Simulation summary

compound  system  functional  remark  result
N-doped ZnTe (F-43m, 2.8×10²⁰ cm⁻³, 1.56% of Te sites substituted)  periodic array of neutral dopants, at the undoped r2SCAN+rVV10 lattice, no spin-orbit coupling  LAK on r2SCAN geometries  not checked against measurements  Fermi level below the valence band edge (undoped host with as many holes in rigid bands) 0.102 eV; density of states at the Fermi level (undoped host with as many holes in rigid bands) 4.2e+21 per eV per cm³
N-substituted 2H-MoS2 (P63/mmc, 2.08% of S replaced, N_N = 7.7×10²⁰ cm⁻³)  bulk layered crystal, periodic array of neutral dopants, at the undoped r2SCAN+rVV10 lattice, no spin-orbit coupling  TASK on r2SCAN+rVV10 geometries  not checked against measurements  Fermi level below the valence band edge 0.328 eV; Fermi level below the conduction band edge 1.432 eV
Sn-doped GaAs (F-43m, 6.9×10²⁰ cm⁻³, 3.12% of As sites substituted)  periodic array of neutral dopants, at the undoped r2SCAN lattice, no spin-orbit coupling  r2SCAN  not checked against measurements  Fermi level below the valence band edge (undoped host with as many holes in rigid bands) 0.225 eV; density of states at the Fermi level (undoped host with as many holes in rigid bands) 4.7e+21 per eV per cm³
GaAlAs2 (P-4m2) with Zn on 12.5% of the Al sites (1.4×10²¹ cm⁻³)  ordered alloy, periodic array of neutral dopants, at the undoped r2SCAN lattice, no spin-orbit coupling  LAK on r2SCAN geometries  not checked against measurements  Fermi level below the valence band edge (undoped host with as many holes in rigid bands) 0.285 eV; density of states at the Fermi level (undoped host with as many holes in rigid bands) 7.7e+21 per eV per cm³
C-doped AlP (F-43m, 7.6×10²⁰ cm⁻³, 3.12% of P sites substituted)  periodic array of neutral dopants, at the undoped r2SCAN lattice, no spin-orbit coupling  HSE06 on r2SCAN geometries  not checked against measurements  Fermi level below the valence band edge 0.130 eV; Fermi level below the conduction band edge 2.380 eV
P-4m2 GaAlAs2 with 3.4×10²⁰ Zn atoms/cm³ occupying 3.12% of the Al positions  ordered alloy, periodic array of neutral dopants, at the undoped r2SCAN lattice, no spin-orbit coupling  LAK on r2SCAN geometries  not checked against measurements  Fermi level below the valence band edge (undoped host with as many holes in jellium) 0.120 eV
Si-doped GaSb (F-43m, 2.7×10²⁰ cm⁻³, 1.56% of Sb sites substituted)  periodic array of neutral dopants, at the undoped r2SCAN+rVV10 lattice, no spin-orbit coupling  TASK on r2SCAN geometries  not checked against measurements  Fermi level below the valence band edge (undoped host with as many holes in rigid bands) 0.175 eV; density of states at the Fermi level (undoped host with as many holes in rigid bands) 2.5e+21 per eV per cm³
P-4m2 InAlP2 with 6.8×10²⁰ Mg atoms/cm³ occupying 6.25% of the In positions  ordered alloy, periodic array of neutral dopants, at the undoped r2SCAN lattice, no spin-orbit coupling  r2SCAN  not checked against measurements  Fermi level below the valence band edge (undoped host with as many holes in rigid bands) 0.213 eV; density of states at the Fermi level (undoped host with as many holes in rigid bands) 6.8e+21 per eV per cm³
cubic BN (F-43m) doped with Be on 3.12% of the B sites (2.7×10²¹ cm⁻³)  periodic array of neutral dopants, at the undoped r2SCAN lattice, no spin-orbit coupling  r2SCAN  not checked against measurements  Fermi level below the valence band edge (undoped host with as many holes in rigid bands) 0.320 eV; density of states at the Fermi level (undoped host with as many holes in rigid bands) 1.3e+22 per eV per cm³
Si3Ge (P-4m2) with Tl on 3.12% of the Ge sites (3.8×10²⁰ cm⁻³)  ordered alloy, periodic array of neutral dopants, at the undoped r2SCAN lattice, no spin-orbit coupling  LAK on r2SCAN geometries  not checked against measurements  Fermi level below the valence band edge (undoped host with as many holes in rigid bands) 0.182 eV; density of states at the Fermi level (undoped host with as many holes in rigid bands) 3.4e+21 per eV per cm³
N-doped ZnSe (F-43m, 6.9×10²⁰ cm⁻³, 3.12% of Se sites substituted)  periodic array of neutral dopants, at the undoped r2SCAN lattice, no spin-orbit coupling  TASK on r2SCAN geometries  not checked against measurements  Fermi level below the valence band edge (undoped host with as many holes in rigid bands) 0.145 eV; density of states at the Fermi level (undoped host with as many holes in rigid bands) 7.2e+21 per eV per cm³
Si-doped BAs (F-43m, 5.7×10²⁰ cm⁻³, 1.56% of As sites substituted)  periodic array of neutral dopants, at the undoped r2SCAN lattice, no spin-orbit coupling  r2SCAN  not checked against measurements  Fermi level below the valence band edge (undoped host with as many holes in rigid bands) 0.252 eV; density of states at the Fermi level (undoped host with as many holes in rigid bands) 3.5e+21 per eV per cm³
N-doped CdTe (F-43m, 9.0×10²⁰ cm⁻³, 6.25% of Te sites substituted)  periodic array of neutral dopants, at the undoped r2SCAN+rVV10 lattice, no spin-orbit coupling  LAK on r2SCAN geometries  not checked against measurements  Fermi level below the valence band edge 0.172 eV; Fermi level below the conduction band edge 1.200 eV
InSb (F-43m) with Be on 6.25% of the In sites (9.0×10²⁰ cm⁻³)  periodic array of neutral dopants, at the undoped r2SCAN+rVV10 lattice, no spin-orbit coupling  r2SCAN  not checked against measurements  Fermi level below the valence band edge 0.296 eV; Fermi level below the conduction band edge 0.461 eV
Si3Ge (P-4m2) with In on 3.12% of the Ge sites (3.8×10²⁰ cm⁻³)  ordered alloy, periodic array of neutral dopants, at the undoped r2SCAN lattice, no spin-orbit coupling  r2SCAN  not checked against measurements  Fermi level below the valence band edge (undoped host with as many holes in rigid bands) 0.187 eV; density of states at the Fermi level (undoped host with as many holes in rigid bands) 3.4e+21 per eV per cm³
Ta-substituted 2H-MoTe2 (P63/mmc, 4.17% of Mo replaced, N_Ta = 5.4×10²⁰ cm⁻³)  bulk layered crystal, periodic array of neutral dopants, at the undoped r2SCAN+rVV10 lattice, no spin-orbit coupling  TASK on r2SCAN+rVV10 geometries  not checked against measurements  Fermi level below the valence band edge (undoped host with as many holes in rigid bands) 0.131 eV; density of states at the Fermi level (undoped host with as many holes in rigid bands) 7.9e+21 per eV per cm³